Calculated properties

Task: estimate the DFT (r2SCAN) result for a (100)-oriented surface of B20 RhSn.
Answer: surface energy γ 1.1 J m-2

Q: What does DFT (r2SCAN) give for a (001)-oriented surface of Ba3O [No. 67]?
A: The adsorption energy of intact NH3 (r²SCAN) is -0.63 eV.